First-principles data

Task: estimate the r2SCAN result for Si: the Si(001) surface with 1 Cl, 1 P, 1 Si and 2 H added, structure 5687a9.
Answer: energy relative to the initial configuration -0.02 eV